DFT results

When Cr at an interstitial site complexed with a substitutional Ge impurity in diamond cubic Si (space group #227) (charge +1, spin 5/2, about C2v symmetry, nucleus: Si with 4 Si at 2.35 to 2.36 Å, 4.53 Å from the atom with the most spin, mean of 4 alike) is calculated with HSE06 (remark: the isotropic part lacks core polarization), the principal ²⁹Si hyperfine value (smallest in size) is -2.01 MHz, the principal ²⁹Si hyperfine value (middle in size) is -2.14 MHz and the principal ²⁹Si hyperfine value (largest in size) is -2.68 MHz.